{"compound": "amorphous In-Ga-Zn-O (In:Ga:Zn = 3:1:1)", "system": "O atom (bonded to 1 In, 1 Ga and 2 Zn; 2.85 Å from the defect) at interstitial H (charge +1; as a hydroxyl; nearest metals In at 2.4 Å, Zn at 2.5 Å, Zn at 2.6 Å, In at 2.6 Å and In at 2.6 Å)", "method": "r2SCAN", "remark": "not checked against measurements; a learned potential made the glass; without the cell's charged background, about 0.2 eV higher per unit of positive charge; with the core hole its sign may differ", "initial-state O 1s binding-energy shift (relative to its element's mean in the defect-free film) [eV]": 0.17, "initial-state O 1s binding-energy shift (relative to the same atom without the defect) [eV]": 0.13}
{"compound": "amorphous oxide of Ga and Zn in the atomic ratio 2:1", "system": "O atom (bonded to 2 Ga and 1 Zn; 3.72 Å from the defect) at interstitial H (charge +1; as a hydroxyl; nearest metals Ga at 2.4 Å, Ga at 2.5 Å, Zn at 2.5 Å, Ga at 2.6 Å and Ga at 3.4 Å)", "method": "r2SCAN", "remark": "not checked against measurements; a learned potential made the glass; includes a lasting rearrangement of the glass; without the cell's charged background, about 0.2 eV higher per unit of positive charge; with the core hole its sign may differ", "initial-state O 1s binding-energy shift (relative to its element's mean in the defect-free film) [eV]": 0.65, "initial-state O 1s binding-energy shift (relative to the same atom without the defect) [eV]": 0.89}
{"compound": "amorphous In-Ga oxide (In:Ga = 1:5)", "system": "O atom (bonded to 3 Ga; 2.01 Å from the defect) at an O vacancy with two H 4.0 and 5.8 Å away (charge +2; as one H on metal and a hydroxyl; the missing O was bonded to 3 Ga; the metals nearest to the vacant site are Ga at 2.1 Å, Ga at 2.2 Å, Ga at 2.6 Å, Ga at 2.8 Å and Ga at 3.0 Å)", "method": "r2SCAN", "remark": "not checked against measurements; a learned potential made the glass; includes a lasting rearrangement of the glass; without the cell's charged background, about 0.2 eV higher per unit of positive charge; with the core hole its sign may differ", "initial-state O 1s binding-energy shift (relative to its element's mean in the defect-free film) [eV]": 0.96, "initial-state O 1s binding-energy shift (relative to the same atom without the defect) [eV]": 0.65}
{"compound": "amorphous In-Zn oxide (In:Zn = 1:1)", "system": "O atom (bonded to 3 In and 1 Zn; to 4 In and 1 Zn without the defect; 2.73 Å from the defect) at an O vacancy (charge +2; the missing O was bonded to 4 In; nearest metals In at 2.2 Å, In at 2.3 Å, In at 2.4 Å, In at 2.8 Å and Zn at 3.2 Å)", "method": "r2SCAN", "remark": "not checked against measurements; a learned potential made the glass; without the cell's charged background, about 0.2 eV higher per unit of positive charge; with the core hole its sign may differ", "initial-state O 1s binding-energy shift (relative to its element's mean in the defect-free film) [eV]": 0.35, "initial-state O 1s binding-energy shift (relative to the same atom without the defect) [eV]": -0.03}
{"compound": "amorphous oxide of Ga and Zn in the atomic ratio 1:2", "system": "O atom (bonded to 2 Ga and 1 Zn; 3.70 Å from the defect) at an O vacancy holding two H (charge +2; as one H on metal and a hydroxyl; the missing O was bonded to 1 Ga and 3 Zn; nearest metals Zn at 1.7 Å, Zn at 2.0 Å, Zn at 2.9 Å, Ga at 3.0 Å and Zn at 3.1 Å)", "method": "r2SCAN", "remark": "not checked against measurements; a learned potential made the glass; includes a lasting rearrangement of the glass; without the cell's charged background, about 0.2 eV higher per unit of positive charge; with the core hole its sign may differ", "initial-state O 1s binding-energy shift (relative to its element's mean in the defect-free film) [eV]": -0.18, "initial-state O 1s binding-energy shift (relative to the same atom without the defect) [eV]": 0.15}
{"compound": "amorphous oxide of In and Ga in the atomic ratio 1:2", "system": "O atom (bonded to 1 In and 2 Ga; 3.06 Å from the defect) at an O vacancy holding one H (charge +1; as H on metal; the missing O was bonded to 2 In and 1 Ga; nearest metals Ga at 1.9 Å, In at 2.7 Å, Ga at 3.0 Å, Ga at 3.2 Å and In at 3.2 Å)", "method": "r2SCAN", "remark": "not checked against measurements; a learned potential made the glass; without the cell's charged background, about 0.2 eV higher per unit of positive charge; with the core hole its sign may differ", "initial-state O 1s binding-energy shift (relative to its element's mean in the defect-free film) [eV]": -0.45, "initial-state O 1s binding-energy shift (relative to the same atom without the defect) [eV]": -0.06}
{"compound": "amorphous In-Ga-Zn-O (In:Ga:Zn = 1:3:6)", "system": "O atom (bonded to 2 Ga and 1 Zn; 4.00 Å from the defect) at an O vacancy holding one H (charge +1; as H on metal; the missing O was bonded to 1 Ga and 3 Zn; nearest metals Zn at 1.6 Å, Ga at 2.3 Å, Zn at 2.5 Å, Ga at 3.0 Å and Zn at 3.2 Å)", "method": "r2SCAN", "remark": "not checked against measurements; a learned potential made the glass; without the cell's charged background, about 0.2 eV higher per unit of positive charge; with the core hole its sign may differ", "initial-state O 1s binding-energy shift (relative to its element's mean in the defect-free film) [eV]": -0.05, "initial-state O 1s binding-energy shift (relative to the same atom without the defect) [eV]": 0.06}
{"compound": "amorphous oxide of In and Zn in the atomic ratio 1:5", "system": "O atom (bonded to 1 In and 3 Zn; 3.39 Å from the defect) at an O vacancy holding two H (charge 0; as two H on metals; the missing O was bonded to 2 In and 2 Zn; nearest metals Zn at 2.1 Å, Zn at 2.1 Å, In at 2.2 Å, In at 2.8 Å and Zn at 3.2 Å)", "method": "r2SCAN", "remark": "not checked against measurements; a learned potential made the glass; with the core hole its sign may differ", "initial-state O 1s binding-energy shift (relative to its element's mean in the defect-free film) [eV]": 0.01, "initial-state O 1s binding-energy shift (relative to the same atom without the defect) [eV]": -0.08}
{"compound": "amorphous In-Ga-Zn-O (In:Ga:Zn = 2:1:2)", "system": "O atom (bonded to 2 In and 1 Zn; 3.30 Å from the defect) at an O vacancy holding two H (charge 0; as two H on metals; the missing O was bonded to 1 In, 1 Ga and 1 Zn; nearest metals Ga at 1.7 Å, Zn at 2.1 Å, In at 2.2 Å, Zn at 3.4 Å and Ga at 3.5 Å)", "method": "r2SCAN", "remark": "not checked against measurements; a learned potential made the glass; with the core hole its sign may differ", "initial-state O 1s binding-energy shift (relative to its element's mean in the defect-free film) [eV]": -0.60, "initial-state O 1s binding-energy shift (relative to the same atom without the defect) [eV]": 0.04}
{"compound": "amorphous In-Ga-Zn-O (In:Ga:Zn = 4:2:3)", "system": "O atom (bonded to 2 In and 1 Ga; 2.55 Å from the defect) at an O vacancy holding one H (charge -1; as H on metal; the missing O was bonded to 2 In and 1 Ga; nearest metals In at 1.8 Å, In at 1.8 Å, Ga at 2.1 Å, In at 3.1 Å and Ga at 3.2 Å)", "method": "r2SCAN", "remark": "not checked against measurements; a learned potential made the glass; it may ionize in a larger cell; metals trap two of the electrons, and in HSE06 such forms are almost never as stable as charge +1; without the cell's charged background, about 0.2 eV higher per unit of positive charge; with the core hole its sign may differ", "initial-state O 1s binding-energy shift (relative to its element's mean in the defect-free film) [eV]": -0.44, "initial-state O 1s binding-energy shift (relative to the same atom without the defect) [eV]": 0.06}
{"compound": "amorphous oxide of Ga and Zn in the atomic ratio 1:1", "system": "O atom (bonded to 2 Ga and 2 Zn; 3.89 Å from the defect) at interstitial H (charge -1; as a hydroxyl; nearest metals Ga at 2.4 Å, Ga at 2.6 Å, Zn at 2.7 Å, Ga at 2.8 Å and Ga at 2.8 Å)", "method": "r2SCAN", "remark": "not checked against measurements; a learned potential made the glass; metals trap two of the electrons; without the cell's charged background, about 0.2 eV higher per unit of positive charge; with the core hole its sign may differ", "initial-state O 1s binding-energy shift (relative to its element's mean in the defect-free film) [eV]": 0.37, "initial-state O 1s binding-energy shift (relative to the same atom without the defect) [eV]": -0.15}
{"compound": "amorphous In-Zn oxide (In:Zn = 2:1)", "system": "O atom (bonded to 3 In and 1 Zn; 2.71 Å from the defect) at interstitial H (charge +1; as a hydroxyl; nearest metals Zn at 2.4 Å, Zn at 2.5 Å, Zn at 2.5 Å, In at 2.8 Å and Zn at 2.9 Å)", "method": "r2SCAN", "remark": "not checked against measurements; a learned potential made the glass; without the cell's charged background, about 0.2 eV higher per unit of positive charge; with the core hole its sign may differ", "initial-state O 1s binding-energy shift (relative to its element's mean in the defect-free film) [eV]": 0.29, "initial-state O 1s binding-energy shift (relative to the same atom without the defect) [eV]": 0.07}